{"formula": "BaH4I2O10·2H2O", "sg": "C2/c, no. 15", "xc": "r²SCAN", "electron mass 9° off the ab-plane normal [m_e]": 0.64, "electron mass parallel to the b-axis [m_e]": 0.77, "electron effective mass me* at 9° from a [m_e]": 0.95}
{"formula": "AmI6NaRb2", "sg": "R-3m, no. 166", "xc": "r2SCAN+rVV10", "mh (∥ ab) [m_e]": 1.9, "mh* (∥ c) [m_e]": 2.8}